{"compound": "Rh", "space_group": "Fm-3m", "system": "cleavage through a sheet of Sc on Rh sites in the (111) plane, 4.0 Sc per nm² or 1 per 4 primitive cells of the plane, neutral cell, cut between atomic planes 2.19 Å apart", "method": "r2SCAN meta-GGA", "remark": "r2SCAN probably overstates the clean faces' magnetism", "tensile stress across the cleavage plane when rigidly opened by 0.25 Å [GPa]": 26.7, "tensile stress across the cleavage plane when rigidly opened by 0.45 Å [GPa]": 32.1, "tensile stress across the cleavage plane when rigidly opened by 0.5 Å [GPa]": 32.2, "tensile stress across the cleavage plane when rigidly opened by 0.65 Å [GPa]": 31.1, "tensile stress across the cleavage plane when rigidly opened by 0.9 Å [GPa]": 26.2, "tensile stress across the cleavage plane when rigidly opened by 1.4 Å [GPa]": 15.4}
{"compound": "Ru (elemental ruthenium)", "space_group": "P63/mmc", "system": "cleavage along a (0001) plane doped with Se at Ru sites, 3.95 Se per nm² or 1 per 4 primitive cells of the plane, neutral cell, cut between atomic planes 2.13 Å apart", "method": "r2SCAN meta-GGA", "tensile stress across the cleavage plane when rigidly opened by 0.25 Å [GPa]": 24.3, "tensile stress across the cleavage plane when rigidly opened by 0.45 Å [GPa]": 28.7, "tensile stress across the cleavage plane when rigidly opened by 0.5 Å [GPa]": 28.8, "tensile stress across the cleavage plane when rigidly opened by 0.65 Å [GPa]": 28.0, "tensile stress across the cleavage plane when rigidly opened by 0.9 Å [GPa]": 24.5, "tensile stress across the cleavage plane when rigidly opened by 1.4 Å [GPa]": 15.5}
{"compound": "Mo (molybdenum)", "space_group": "Im-3m", "system": "cleavage along a (100) plane doped with Pt at Mo sites, 2.52 Pt per nm² or 1 per 4 primitive cells of the plane, neutral cell, cut between atomic planes 1.58 Å apart", "method": "r2SCAN meta-GGA", "remark": "r2SCAN probably overstates the clean faces' magnetism", "tensile stress across the cleavage plane when rigidly opened by 0.25 Å [GPa]": 25.8, "tensile stress across the cleavage plane when rigidly opened by 0.45 Å [GPa]": 34.9, "tensile stress across the cleavage plane when rigidly opened by 0.65 Å [GPa]": 37.8, "tensile stress across the cleavage plane when rigidly opened by 0.9 Å [GPa]": 35.7, "tensile stress across the cleavage plane when rigidly opened by 1.4 Å [GPa]": 26.0, "tensile stress across the cleavage plane when rigidly opened by 2.2 Å [GPa]": 11.6}
{"compound": "ZrO2 (zirconium(IV) oxide)", "space_group": "P21/c", "system": "cleavage fracture on (010) planes, baddeleyite structure, axes a < b < c, β = 99°, cut between atomic planes 0.08 Å apart, with O outermost on both sides", "method": "r2SCAN meta-GGA", "tensile stress across the cleavage plane when rigidly opened by 1.05 Å [GPa]": 31.2, "tensile stress across the cleavage plane when rigidly opened by 1.4 Å [GPa]": 20.4, "tensile stress across the cleavage plane when rigidly opened by 1.9 Å [GPa]": 9.91, "tensile stress across the cleavage plane when rigidly opened by 2.6 Å [GPa]": 3.58, "tensile stress across the cleavage plane when rigidly opened by 3.6 Å [GPa]": 0.86}